HSE gives Cu2CdSiO4 (C2/m) a cell volume per atom of 11.6 Å³/atom. r²SCAN predicts that HfTi<sub>2</sub>Re intermetallic (#71) has a calculated E<sub>gap</sub> of 0.00 eV.